According to PBE0-D3(BJ), the gas-phase reaction InCl2(O2CH) → InCl2 + O2CH has an initial-state In-O bond length for the ligand that is lost of 2.190 Å, a total Wiberg-Mayer bond order to the leaving ligand of 0.74, a Bader charge of the leaving ligand in the reactant of -0.64 e and a vertical electronic dissociation energy (unrelaxed fragments) of 406 kJ/mol.